Simulation summary

BEEF-vdW predicts that Sn2Pb3S2Te3 (No. 8) has a hole mass (harmonic mean over directions) of 0.186 m_e.
PBEsol+D3(BJ)+U predicts that C2MgN2S2 (No. 14) has a hole mass (harmonic mean over directions) of 2.177 m_e.
r2SCAN+D3(BJ)-ATM gives Zn3Ga3SbAs2S3 (No. 8) a hole mass (harmonic mean over directions) of 0.185 m_e and an energy of mixing from ZnGaAsS and ZnGaSbS in the R3m structure of 3.179 meV/atom.
PBEsol predicts that La3YO8 (Cm) (remark: doubtful) has a hole mass (harmonic mean over directions) of 2.159 m_e.
PBEsol predicts that MgPbSe2 (No. 164) has a hole mass (harmonic mean over directions) of 0.240 m_e, a shear modulus (Hill average) of 29.49 GPa, a Young's modulus (Hill average) of 75.66 GPa, an elastic constant C11 of 89.33 GPa and an elastic constant C12 of 38.23 GPa.
r2SCAN+rVV10 predicts that K3F2Br (No. 71) (remark: doubtful) has a hole mass (harmonic mean over directions) of 1.492 m_e.
r2SCAN+D3(BJ) predicts that ordered Cs1.5Na0.5AuAs0.5P0.5 (No. 6) has a hole mass (harmonic mean over directions) of 0.733 m_e.
r2SCAN+rVV10 gives HfPtS2Se2 (No. 12) a hole mass (harmonic mean over directions) of 0.430 m_e.
r2SCAN predicts that In2ZnHfN4 (No. 6) has a hole mass (harmonic mean over directions) of 0.429 m_e.
PBEsol gives ordered In0.2Ga0.8P0.4As0.6 (No. 160) a hole mass (harmonic mean over directions) of 0.100 m_e, a shear modulus (Hill average) of 41.74 GPa, a Young's modulus (Hill average) of 104.7 GPa, an elastic constant C11 of 133.0 GPa and an elastic constant C12 of 42.66 GPa.
HSE06 predicts that Na4Zr2Se3S3 (Cm) (remark: doubtful) has a hole mass (harmonic mean over directions) of 0.665 m_e.
PBEsol+D3(BJ) predicts that Li2BaTe2 (I4/mmm) has a hole mass (harmonic mean over directions) of 0.429 m_e.
PBEsol gives ordered MgS0.2Te0.8 (No. 119) a hole mass (harmonic mean over directions) of 0.456 m_e, a shear modulus (Hill average) of 12.21 GPa, a Young's modulus (Hill average) of 33.21 GPa, an elastic constant C11 of 61.68 GPa and an elastic constant C12 of 26.53 GPa.
PBEsol gives BaMgO2 (P4/nmm) (remark: doubtful) a hole mass (harmonic mean over directions) of 1.494 m_e.
mBJ predicts that BTeF (No. 38) has a hole mass (harmonic mean over directions) of 0.793 m_e.
r2SCAN predicts that AgInSe2O8 (No. 12) has a hole mass (harmonic mean over directions) of 3.997 m_e.
vdW-DF-C09 predicts that K2ZnGeO4 (No. 82) has a hole mass (harmonic mean over directions) of 2.288 m_e.
TM gives ordered Al0.5Ga0.5P0.5Sb0.5 (No. 26) a hole mass (harmonic mean over directions) of 0.261 m_e and an energy of mixing from Al2PSb and Ga2PSb in the Pmc21 structure of 6.142 meV/atom.
PBEsol predicts that Mg2LaZnP3 (No. 194) has a hole mass (harmonic mean over directions) of 0.252 m_e, a shear modulus (Hill average) of 35.58 GPa, a Young's modulus (Hill average) of 90.85 GPa, an elastic constant C11 of 135.1 GPa and an elastic constant C12 of 42.04 GPa.
SCAN+rVV10 gives RbKNaBi (No. 216) a hole mass (harmonic mean over directions) of 0.195 m_e.
vdW-DF gives SrPdO3 (No. 12) a hole mass (harmonic mean over directions) of 2.501 m_e.
r2SCAN+D3(BJ)-ATM predicts that K2Li2ZrSe4 (C222) has a hole mass (harmonic mean over directions) of 0.934 m_e.
r2SCAN gives ordered Sr0.5Ca0.5SnO3 (No. 44) (remark: doubtful) a hole mass (harmonic mean over directions) of 1.870 m_e.
mTASK gives Sc2S2Se (Immm) a hole mass (harmonic mean over directions) of 0.391 m_e.